At the PBE+D3(BJ) level, a two-dimensional (2D) nanosheet of W$_{2}$MoS$_{5}$Te (space group Cm) (number of layers: 2) (remark: doubtful) shows an electron affinity of 4.60 eV.
At the LDA+SOC level, a two-dimensional (2D) nanosheet of germanium(II) selenide shows an electron affinity of 3.75 eV.
According to DFT (PBEsol), a (100) slab of In$_{3}$PAs$_{2}$ (space group C2) (thickness t = 18.9 Å) has an electron affinity of 4.33 eV.
At the DFT (PBEsol) level, a (10-10) slab of WZ indium monoarsenide (thickness t = 7.4 Å) shows an electron affinity of 4.11 eV. Experimentally, InAs (F-43m) has an electron affinity of 4.9 eV (300 K).
According to HSE06+D3(BJ), the (11-20) surface of Al4P3As (space group R3m) (9.8 Å film) has an electron affinity of 4.43 eV.
According to HSE06@PBE, a (010) slab of SnSi$_{2}$Ge$_{3}$ (space group Imm2) (H-passivated thin film, t = 6.1 Å) has an electron affinity of 3.01 eV.
According to DFT (PBE), a (001) slab of α-cristobalite silicon(IV) oxide (thickness t = 6.9 Å) has an electron affinity of 4.10 eV. Measurements on SiO2 (phase not stated) find an electron affinity of 0.9 eV.
At the DFT (r2SCAN) level, the (11-20) surface of GaAlN2 (space group P3m1) (9.5 Å film) shows an electron affinity of 3.33 eV.
According to PBE+D3(BJ), a two-dimensional (2D) nanosheet of antimony(III) bromide (space group R-3) (number of layers: 3) has an electron affinity of 4.21 eV.
According to DFT (PBE), a sheet of Bi2Sb2Te5Se (remark: doubtful) has an electron affinity of 4.40 eV.
According to DFT (r2SCAN), a (110) slab of Al$_{2}$PAs (space group Pmn2$_{1}$) (thickness t = 10.2 Å) has an electron affinity of 3.71 eV.
At the DFT (PBE) level, the (010) surface of GaNbO4 (space group Cmmm) (6.7 Å film) shows an electron affinity of 4.30 eV.
At the DFT (PBE) level, a (110) slab of silicon(IV) selenide (space group I-42d) (thickness t = 10.6 Å) shows an electron affinity of 4.22 eV.
At the DFT-LDA level, a (110) slab of magnesium wolframate (space group I4$_{1}$/amd) (thickness t = 9.5 Å) shows an electron affinity of 3.88 eV.
At the revPBE level, a (11-20) slab of HgCdSTe (space group R3m) (thickness t = 8.7 Å) shows an electron affinity of 4.01 eV.
According to DFT (PBEsol), a (100) slab of sodium zinc antimonide (space group P4/nmm) (thickness t = 4.4 Å) has an electron affinity of 2.96 eV.